First-principles data

Compound  Space group  Theory  Result  measured
CaBeSbH  No. 156  r2SCAN meta-GGA  effective mass of electrons 0.51 m0  -
PbS  No. 221  r2SCAN meta-GGA  rigidity modulus 17.3 GPa; E 47.6 GPa; Poisson's ratio 0.37; volumetric mass density 8.26 g/cc; K 62.1 GPa; universal anisotropy factor A_U 7.2  PbS (Fm-3m): Young's modulus = 70.2 GPa (300 K, ultrasonic pulse-echo), Poisson's ratio = 0.28 (300 K, ultrasonic pulse-echo); PbS (cubic, Fm-3m): density = 7.5 g/cm³; PbS (galena, Fm-3m): shear modulus = 32.6 GPa, bulk modulus = 59.3 GPa